crystalline ZnSe (F-43m) containing 6.25 Cl_Se impurities per hundred Se sites (1.4×10²¹ cm⁻³) (periodic array of neutral dopants, at the undoped r2SCAN lattice, no spin-orbit coupling) was studied in LAK on r2SCAN geometries (remark: not checked against measurements), where its cell volume times rms matrix element of the dopant potential between conduction states separated by 1.11 Å⁻¹ and lying 1.25 eV from the band edge equals 52 eV Å³.
crystalline AlAs (F-43m) containing 6.25 Se_As impurities per hundred As sites (1.4×10²¹ cm⁻³) (periodic array of neutral dopants, at the undoped r2SCAN lattice, no spin-orbit coupling) was studied in LAK on r2SCAN geometries (remark: not checked against measurements), where its cell volume times rms matrix element of the dopant potential between conduction states separated by 1.11 Å⁻¹ and lying 0.00 eV from the band edge equals 50 eV Å³.
W_Ga-doped α-Ga2O3 (R-3c) at 6.25% Ga-site occupancy (2.6×10^21 cm^-3) (periodic array of neutral dopants, at the undoped r2SCAN lattice, no spin-orbit coupling) was studied in HSE06 on r2SCAN geometries (remark: not checked against measurements), where its cell volume times rms matrix element of the dopant potential between conduction states separated by 0.86 Å⁻¹ and lying 1.91 eV from the band edge equals 11 eV Å³.
bulk AlSb (F-43m) in which 3.12% of the antimony sites are occupied by oxygen (impurity density 5.4×10²⁰ cm⁻³) (periodic array of neutral dopants, at the undoped r2SCAN+rVV10 lattice, site symmetry 3m, no spin-orbit coupling) was studied in HSE06 on r2SCAN geometries (remark: not checked against measurements), where its cell volume times rms matrix element of the dopant potential between conduction states separated by 1.02 Å⁻¹ and lying 0.02 eV from the band edge equals 86 eV Å³.